Computed values

r²SCAN+SOC run on orthorhombic SrCa₂Ir (Cmcm, #63), (001) facet, film 9.2 angstroms in thickness finished: electron work function = 2.81 eV
HSE run on tetragonal Zr₄CuGa (P4/mcc, #124), (101) facet, film 8.1 angstroms in thickness finished: electron work function = 3.47 eV
HISS run on Fe2Co3Pd3 (P3m1), (11-20) surface, 6.6 Å film finished: electron work function = 4.13 eV
HSE run on TiAuZn₂, (110)-oriented slab, thickness ≈ 9 Å, Ag substituted for the outermost Zn finished: electron work function = 4.48 eV
r²SCAN run on tetragonal AgCu₂Al (P4mm, #99), (110) facet, film 6.5 angstroms in thickness (remark: doubtful: the k-mesh, or the interpolation on it, may be too coarse) finished: electron work function = 4.67 eV
vdW-DF-cx run on orthorhombic La₂PdCu (Amm2, #38), (010) facet, film 3.9 angstroms in thickness finished: electron work function = 1.66 eV
HSE run on TiBi2 (Fddd), (010) surface, 5.1 Å film finished: electron work function = 4.08 eV
GGA-PBEsol run on tetragonal MgPt₂Ni (I4/mmm, #139), (100) facet, film 7.8 angstroms in thickness finished: electron work function = 4.68 eV
GAM run on hexagonal ScAgGa (P6₃/mmc, #194), (11-20) facet, film 4.4 angstroms in thickness finished: electron work function = 3.87 eV
HSE run on hexagonal Y₃PtAu₂In₃ (P-62m, #189), (10-10) facet, film 6.6 angstroms in thickness finished: electron work function = 3.33 eV
HSE run on Fe2Co2Ni (R3m), (11-20) surface, 6.2 Å film finished: electron work function = 3.90 eV
DFT-LDA run on PtAg (P-3m1), (0001) surface, 9.5 Å film finished: electron work function = 5.16 eV
BEEF-vdW run on MoRuNi, (010) film, about 8 Å thick (on the ordered crystal's own axes) finished: electron work function = 4.98 eV
r²SCAN run on hexagonal Hf₃Zr₃GaSb₂ (P-62m, #189), (10-10) facet, film 19.5 angstroms in thickness finished: electron work function = 3.68 eV
DFT-LDA run on orthorhombic RhSn₄ (Ccce, #68), (110) facet, film 11.1 angstroms in thickness finished: electron work function = 4.45 eV
r²SCAN-L run on Au3Cu (P63/mmc), (10-11) surface, 10.1 Å film finished: electron work function = 4.70 eV